TiPd3Si5 (space group Imm2) by DFT-PBEsol => formation energy from the elements -0.4 eV/atom
Al1 In6 P5 Sb2 (space group R3m, #160) by DFT-r2SCAN => formation energy from the elements -0.3 eV/atom
Cr1 Fe1 Pt2 (space group C2/m, #12) by TM (remark: doubtful: it includes the strain energy of another functional's geometry) => formation energy from the elements -0.1 eV/atom
Ba1 Hf1 N2 O8 (space group P-3m1, #164) by DFT-r2SCAN => formation energy from the elements -1.4 eV/atom